Calculated properties

Q: What does RPBE give for HfTiIr2Si4 [Pm, no. 6] (under 4.5 GPa)?
A: The density of states within about 0.2 eV of the Fermi level is 0.531 states/eV per atom.